[r²SCAN+rVV10] initially bare Mo(100), after adsorbing 5.1 Br per nm², 0.79 nm² cell (remark: r2SCAN+rVV10's magnetism here may be an artefact): mean Bader charge before the modification (surface Mo bonded to 1 Br of the added atoms) = -0.10 e, mean Bader charge after the modification (surface Mo bonded to 1 Br of the added atoms) = 0.16 e, mean length of the intact back bonds to Mo before the modification (surface Mo bonded to 1 Br of the added atoms) = 2.713 Å, mean length of the intact back bonds to Mo after the modification (surface Mo bonded to 1 Br of the added atoms) = 2.732 Å
[r²SCAN+rVV10] initially pristine (10-10) surface of β-Si3N4 in which 3.0 nitrogen atoms per nm² have each been exchanged for 3 Br, cell area 1.32 nm² (remark: a rebuilt layer, which a real surface needn't reach; this coverage is unstable against its neighbours, or a lower structure was missed): mean Bader charge before the modification (lifted surface Si bonded to 1 Br of the added atoms) = 3.16 e, mean Bader charge after the modification (lifted surface Si bonded to 1 Br of the added atoms) = 3.08 e, mean length of the intact back bonds to N before the modification (lifted surface Si bonded to 1 Br of the added atoms) = 1.672 Å, mean length of the intact back bonds to N after the modification (lifted surface Si bonded to 1 Br of the added atoms) = 1.753 Å